Calculations on RbF2 in I4/mmm with PBEsol yield an average DOS within approximately ±0.4 eV of the Fermi level of 0.848 states/eV per atom.